We ran Boltzmann equation in r2SCAN on La3Ga2Al3O12 in I41/acd (temperature: 300) and found that its mean lattice thermal conductivity at 300 K by the Boltzmann equation in r2SCAN is 7.45 W/(m K), its lattice thermal conductivity in r2SCAN at 300 K in the worst direction is 7.30 W/(m K), its ratio of the best direction's lattice thermal conductivity to the worst's at 300 K by the Boltzmann equation in r2SCAN is 1.07, its mean width of the phonons, as a share of their frequency, at 300 K by the Boltzmann equation in r2SCAN is 1.53 % and its share of the lattice thermal conductivity that is tunnelling between modes at 300 K by the Boltzmann equation in r2SCAN is 9.52 %. When LiBeP in P63mc (temperature: 300, grain: 20) is calculated with Boltzmann equation in r2SCAN+rVV10, the mean lattice thermal conductivity at 300 K by the Boltzmann equation in r2SCAN is 12.19 W/(m K), the lattice thermal conductivity in its worst direction at 300 K by the Boltzmann equation in r2SCAN is 11.73 W/(m K), the ratio of the best direction's lattice thermal conductivity to the worst's at 300 K by the Boltzmann equation in r2SCAN is 1.06, the mean width of the phonons, as a share of their frequency, at 300 K by the Boltzmann equation in r2SCAN is 1.44 %, the share of the lattice thermal conductivity that is tunnelling between modes at 300 K by the Boltzmann equation in r2SCAN is 2.24 % and the mean lattice thermal conductivity in r2SCAN with dispersion forces at 300 K in grains of 20 nm is 6.1 W/(m K). We ran Boltzmann equation in r2SCAN on NaF in P63/mmc (temperature: 300) and found that its mean lattice thermal conductivity at 300 K by the Boltzmann equation in r2SCAN is 8.81 W/(m K), its lattice thermal conductivity in its worst direction at 300 K by the Boltzmann equation in r2SCAN is 8.19 W/(m K), its ratio of the best direction's lattice thermal conductivity to the worst's at 300 K by the Boltzmann equation in r2SCAN is 1.11, its mean width of the phonons, as a share of their frequency, at 300 K by the Boltzmann equation in r2SCAN is 3.09 % and its share of the lattice thermal conductivity that is tunnelling between modes at 300 K by the Boltzmann equation in r2SCAN is 3.99 %. As measured, NaF (Fm-3m) has a thermal conductivity of 10.5 W/(m K) (polycrystal, 273 K, pressed at 8000 atm). When AgGaSi2P4 in I-4 (temperature: 300, grain: 50) is calculated with Boltzmann equation in r2SCAN, the mean lattice thermal conductivity at 300 K by the Boltzmann equation in r2SCAN is 16.19 W/(m K), the lattice thermal conductivity in its worst direction at 300 K by the Boltzmann equation in r2SCAN is 14.37 W/(m K), the ratio of the best direction's lattice thermal conductivity to the worst's at 300 K by the Boltzmann equation in r2SCAN is 1.19, the mean width of the phonons, as a share of their frequency, at 300 K by the Boltzmann equation in r2SCAN is 0.77 %, the share of the lattice thermal conductivity that is tunnelling between modes at 300 K by the Boltzmann equation in r2SCAN is 0.48 % and the mean lattice thermal conductivity in r2SCAN at 300 K in grains of 50 nm is 3.8 W/(m K).